First-principles data

According to PBEsol, CuGa2Ni2RuV2 in C222 has a lowest zone-center optical phonon frequency (negative if imaginary) of 72.34 1/cm.
At the r²SCAN level, CGe3O8 in P1 (fixed Si3CO8 cell) shows a lowest zone-center optical phonon frequency (negative if imaginary) of 25.41 1/cm.
According to PBEsol, potassium lithium sulphate (KLiSO4) in F-43m has a lowest zone-center optical phonon frequency (negative if imaginary) of -119.1 1/cm, an average high-frequency dielectric constant of 2.127, a long-wavelength index of refraction (isotropic average) of 1.459 and a birefringence (n_e − n_o) of 0.000. In the lab, KLiSO4 (II, P63) shows a size of the birefringence of 0.0006 (at 546.1 nm). In the lab, KLiSO4 (hexagonal, P63) shows a refractive index of 1.4717 (at 589 nm, along c).
According to PBEsol, V2CSi in Pmn21 has a lowest zone-center optical phonon frequency (negative if imaginary) of 147.1 1/cm, an electron-phonon coupling constant λ of 0.339 and an electron mean free path (EMFP) at 300 K of 4.685 nm.
According to PBEsol, silicon(IV) sulfide (SiS2) in P3_221 (at a pressure of 1.5 GPa) has a lowest zone-center optical phonon frequency (negative if imaginary) of 64.85 1/cm, an average high-frequency dielectric constant of 6.542, a long-wavelength index of refraction (isotropic average) of 2.558 and a birefringence (n_e − n_o) of 0.175.
At the PBEsol level, B2Cr2In in Cmmm (+4.5% uniaxial deformation along [010]) shows a lowest zone-center optical phonon frequency (negative if imaginary) of 96.26 1/cm.
According to r²SCAN, Ca2F7K3 in I4/mmm has a lowest zone-center optical phonon frequency (negative if imaginary) of -38.38 1/cm, an average high-frequency dielectric constant of 1.951, a long-wavelength index of refraction (isotropic average) of 1.397 and a birefringence (n_e − n_o) of 0.003.
At the r²SCAN level, AsBr4Fr2I in I4mm shows a lowest zone-center optical phonon frequency (negative if imaginary) of 27.01 1/cm, an average high-frequency dielectric constant of 3.324, a long-wavelength index of refraction (isotropic average) of 1.823 and a birefringence (n_e − n_o) of -0.127.